DFT results

BeCu2I4 (I-42m) | GFN1-xTB (tight binding) | orientationally averaged effective hole mass (harmonic average): 0.878 m_e | polycrystalline shear modulus in the Voigt-Reuss-Hill approximation: 14.29 GPa | Hill Young's modulus EH: 36.29 GPa | c11: 36.03 GPa | c12: 17.21 GPa